DFT results

Sc5GeSi2 (space group Cmcm, #63) by r2SCAN => density 3.71 g/cc, formation energy ΔE_cp relative to the most competing phases 0 meV/atom, cohesive energy (E_coh) 5.02 eV/atom, electronic density of states at the Fermi level N(E_F) 0.57 per eV per atom
TiOSe (space group R-3m, #166) by r2SCAN => density 4.93 g/cc, formation energy ΔE_cp relative to the most competing phases 77 meV/atom, cohesive energy (E_coh) 5.59 eV/atom
Hg3Se2Br2 (space group I2_13, #199) by r2SCAN+rVV10 => density 7.50 g/cc, cohesive energy (E_coh) 1.96 eV/atom [lab value: Hg3Se2Br2 (phase not stated): density 7.6 g/cm³]
Pb3(PF6)F5 (space group Amm2, #38) by r2SCAN+rVV10 => density 6.74 g/cc, formation energy ΔE_cp relative to the most competing phases 2 meV/atom, cohesive energy (E_coh) 4.24 eV/atom
ZrCo2Be (space group Fm-3m) by r2SCAN => density 7.15 g/cc, formation energy ΔE_cp relative to the most competing phases 145 meV/atom, cohesive energy (E_coh) 4.88 eV/atom, electronic density of states at the Fermi level N(E_F) 0.33 per eV per atom
Te6ICl2 (space group C2/m, #12) by r2SCAN+rVV10 => density 5.01 g/cc, formation energy ΔE_cp relative to the most competing phases 46 meV/atom, cohesive energy (E_coh) 2.33 eV/atom
CsUSe3 (space group Pm-3m, #221) by r2SCAN+rVV10 => density 6.22 g/cc, formation energy ΔE_cp relative to the most competing phases -30 meV/atom, cohesive energy (E_coh) 4.46 eV/atom
Ni3BiSbS2 (space group R-3m, #166) by r2SCAN => density 7.71 g/cc, cohesive energy (E_coh) 3.82 eV/atom, electronic density of states at the Fermi level N(E_F) 0.38 per eV per atom
NaMn2F7 (space group C2/c, #15) by PBE => density 2.93 g/cc, formation energy ΔE_cp relative to the most competing phases 25 meV/atom, cohesive energy (E_coh) 4.22 eV/atom, electronic density of states at the Fermi level N(E_F) 0.02 per eV per atom
ThCl4 (space group I4_1/a, #88) by r2SCAN+rVV10 => density 4.71 g/cc, formation energy ΔE_cp relative to the most competing phases -365 meV/atom, cohesive energy (E_coh) 4.93 eV/atom [lab value: density 4.64 g/cm³ (tetragonal); ThCl4 (I41/amd): cohesive energy 4.75 eV per atom (heats of formation)]
Sc2Pt3Ga (space group P-3m1) by r2SCAN => density 12.33 g/cc, cohesive energy (E_coh) 5.76 eV/atom, electronic density of states at the Fermi level N(E_F) 0.47 per eV per atom
K2LiAl3F12 (space group R-3m, #166) by r2SCAN => density 2.80 g/cc, formation energy ΔE_cp relative to the most competing phases 22 meV/atom, cohesive energy (E_coh) 5.01 eV/atom